Computed values

crystal	symmetry	functional	density [g/cm³]	energy above competing phases [meV/atom]	states at Fermi level [per eV per atom]
CdSrSi	P4/nmm, no. 129	rev-vdW-DF2	4.98	68	0.22